DFT results

Within r²SCAN, MnGe<sub>4</sub>Te<sub>5</sub> (space group Cm, #8) is found to have a density ρ of 6.05 g/cm^3, a decomposition energy (negative if stable) of 56 meV atom⁻¹ and a cohesive energy of 3.12 eV per atom.
BaSbO2(OH)3 (space group P1) was studied in r2SCAN+rVV10, where its density ρ equals 5.32 g/cm^3 and its cohesive energy equals 4.38 eV per atom.
LiCrF<sub>4</sub> (space group C2, #5) was studied in r2SCAN+U, where its density ρ equals 3.55 g/cm^3.
Within r²SCAN, CdAl2Se4 (space group R-3m) is found to have a density ρ of 4.48 g/cm^3, a decomposition energy (negative if stable) of 94 meV atom⁻¹ and a cohesive energy of 3.51 eV per atom. As measured, CdAl2Se4 (tetragonal, chalcopyrite type, I-4) has a density of 4.54 g/cm³ (calculated from X-ray cell).
Within r2SCAN+rVV10, BaLaCuTe<sub>3</sub> (space group Cmcm, #63) is found to have a density ρ of 6.05 g/cm^3, a decomposition energy (negative if stable) of -1 meV atom⁻¹ and a cohesive energy of 4.54 eV per atom.
TaCrReB<sub>6</sub> (space group P3m1, #156) (without spin polarization) was studied in r²SCAN, where its density ρ equals 10.08 g/cm^3, its cohesive energy equals 6.70 eV per atom and its total DOS at the Fermi energy equals 0.29 per eV per atom.
YCuTeSe (space group P3m1) was studied in r²SCAN, where its density ρ equals 5.77 g/cm^3, its decomposition energy (negative if stable) equals 44 meV atom⁻¹ and its cohesive energy equals 4.46 eV per atom.
Ca<sub>4</sub>Gd<sub>3</sub>I<sub>17</sub> (space group P1, #1) was studied in r²SCAN, where its density ρ equals 4.07 g/cm^3, its decomposition energy (negative if stable) equals 56 meV atom⁻¹ and its cohesive energy equals 3.43 eV per atom.
YRh3Tl2 (space group C2/m) was studied in r²SCAN, where its density ρ equals 12.33 g/cm^3, its cohesive energy equals 4.48 eV per atom and its total DOS at the Fermi energy equals 0.38 per eV per atom.
Within r²SCAN, full-Heusler TmNi₂Sn is found to have a density ρ of 10.43 g/cm^3, a decomposition energy (negative if stable) of 55 meV atom⁻¹ and a total DOS at the Fermi energy of 0.63 per eV per atom.
Within PBE, TlHg<sub>3</sub>O<sub>2</sub>F<sub>3</sub> (space group Cm, #8) is found to have a density ρ of 8.15 g/cm^3, a decomposition energy (negative if stable) of -3 meV atom⁻¹ and a cohesive energy of 2.37 eV per atom.
Within r²SCAN, NaBrF<sub>4</sub> (space group I4/mcm, #140) is found to have a density ρ of 3.50 g/cm^3, a decomposition energy (negative if stable) of -80 meV atom⁻¹ and a cohesive energy of 2.66 eV per atom.
Cs<sub>2</sub>HgPtCl<sub>6</sub> (space group I4/mmm, #139) was studied in r²SCAN, where its density ρ equals 4.72 g/cm^3, its decomposition energy (negative if stable) equals 23 meV atom⁻¹ and its cohesive energy equals 2.91 eV per atom.
RhSbSe (space group P2<sub>1</sub>3, #198) was studied in PBE, where its density ρ equals 8.24 g/cm^3, its decomposition energy (negative if stable) equals -104 meV atom⁻¹ and its cohesive energy equals 4.23 eV per atom. Experimentally, it has a density of 8.56 g/cm³ (pyrite type, 298 K, ordered, X-ray density).
cubic ZnIn<sub>2</sub>S<sub>4</sub> was studied in r²SCAN, where its density ρ equals 4.67 g/cm^3, its decomposition energy (negative if stable) equals 0 meV atom⁻¹ and its cohesive energy equals 3.40 eV per atom. Experimentally, it has a density of 4.74 g/cm³ (spinel, prepared at 40 kbar and 670 K, quenched).
Within r²SCAN, Mg<sub>2</sub>NbN<sub>3</sub> (space group C2/m, #12) is found to have a density ρ of 4.88 g/cm^3, a decomposition energy (negative if stable) of 18 meV atom⁻¹ and a cohesive energy of 5.26 eV per atom.